First-principles data

Within r2SCAN+U, monoclinic CoGaTeO₆ [No. 15] is found to have a mean net atomic charge of Co from Bader analysis of 1.83 e, a mean net atomic charge of Ga from Bader analysis of 2.02 e, a mean net atomic charge of Te from Bader analysis of 3.43 e and a mean net atomic charge of O from Bader analysis of -1.21 e. trigonal BiCuNpO₆ [No. 163] was studied in r2SCAN shifted to the HSE06 gap, where its refractive index n (λ → ∞) equals 2.79, its electronic part of the relative permittivity (εel) equals 7.76, its index of refraction at 589 nm equals 3.64, its long-wavelength Δn equals 0.018, its birefringence (λ = 589 nm) equals 1.259 and its absorption threshold for vertical transitions at α = 1 μm⁻¹ equals 1.58 eV. La6IrBr10 [P-1] was studied in r2SCAN+rVV10, where its mean La Bader volume equals 23.8 Å^3, its mean Ir Bader volume equals 38.3 Å^3 and its mean Br Bader volume equals 40.9 Å^3. Within r2SCAN+rVV10, monoclinic K₂HoScTe₄ [No. 10] (remark: 4f levels left out) is found to have a distance to the convex hull of 6 meV/atom, a density ρ of 4.98 g/cc and a formation energy with SOC of -1.547 eV per atom.